At the r2SCAN level, an interstitial O atom (Oᵢ) in tantalum nitride Ta₅N₆ in P6₃/mcm (other low-energy O position, 4 Ta + 6 N coordination, distance to nearest ideal Ta site 1.79 Å) (remark: the real crystal is probably full of vacancies, unlike this ideal one) shows a minimum O-Ta distance of 1.94 Å and a minimum O-N distance of 2.20 Å.